DFT results

- Cu₅ScS₄ (P2/m): DD-r2SCANH with spin-orbit coupling DD-r²SCANH direct–fundamental gap difference E_g,dir − E_g 0.12 eV
- Tl₆UO₁₂ (R-3): r2SCAN volume per atom 14.2 Å³/atom
- AlAsO₄ (aluminum arsenate) (P2₁/c): PBE G 137 GPa, E-modulus 333 GPa
- TlRhSn₂S₆ (P-31m): r2SCAN+rVV10 energy released on O₂ uptake 4.20 eV per molecule, relative mass taken up as O₂ in the first step 6.5 %
- TlV₂Cl₅ (P2₁/m): r2SCAN+rVV10 max. atomic moment 2.32 μ_B, net magnetization 0.00 T, FM stabilisation energy against the most favourable competing order -182 meV per magnetic atom
- EuCO3 (P21/m): r2SCAN volume per atom 13.2 Å³/atom
- Na₂Fe₅O₈ (P1): r2SCAN net magnetic moment μ 0.27 μB/atom
- GaCrVF₆ (R3): r2SCAN+U ρ_calc 3.76 g/cm3, decomposition energy ΔE_d (compound minus competing phases) 105 meV atom⁻¹